1. CdNaCsTe₂ (I-4m2): HSE06 computed Eg^dir 1.966 eV
2. ordered HgBr₁.₅I₀.₅ (Cm), at 2 GPa: r²SCAN+D3(BJ) average volume per atom 30 Å3/atom
3. Hg₃MgSeTe₃ (Cm): PBEsol enthalpy of formation -0.3 eV/atom
4. GaHf₂N (R3m), at 7.5 GPa: r2SCAN unit-cell edge length a 3.147 Å, lattice parameter c 20.72 Å, crystallographic density Dx 12.35 g/cm^3, mean distance to the closest neighbouring atom 2.366 Å, distance from hafnium to the closest atom in its first coordination shell 2.200 Å, first-shell Hf bond distance (max.) 2.233 Å